DFT results

| Formula | System | Method | Remark | Reaction energy (each species adsorbed separately) [eV] |
|---|---|---|---|---|
| reaction Ni(CH3CH(CH2)NCHCHNCH(CH3)CH3)(iPr-dad)* → Ni(iPr-dad)* + CH3CH(CH2)NCHCHNCH(CH3)CH3* on Al-terminated NiAl(100) | iPr-dad: 1,4-diisopropyl-1,4-diazabutadiene | r²SCAN+rVV10//rev-vdW-DF2 | this method puts whole depositions too far uphill | -1.10 |